Calculated properties

Q: What does PBEsol give for RuBiO4 [P21/c]?
A: The cell volume per atom is 12.3 Å^3/atom.

Task: estimate the TM result for HfMgO3 [R-3, No. 148].
Answer: cell volume per atom 11.4 Å^3/atom

Task: estimate the r2SCAN result for AuMg4PtRh2 [R-3m, No. 166].
Answer: cell volume per atom 15.3 Å^3/atom

Q: What does HSE06 give for AsBa2Rb2Sb [P4mm, No. 99]?
A: The cell volume per atom is 48.0 Å^3/atom.